- Ni at the bcc Mo Σ19(116)[1-10] STGB, dopant on Mo site, 3.27 dopant atoms/nm²: PBEsol + Landauer transport (remark: the same calculation in r2SCAN missed its lab check on pure metals' clean boundaries; may not be converged) segregation-induced change in GB specific resistance -0.107 fΩ m², area-specific resistance 0.712 fΩ m², ⟨R⟩, average electron reflection probability 47.6 %, Landauer–Büttiker conductance per unit area 0.6678 ×10¹⁵ S/m²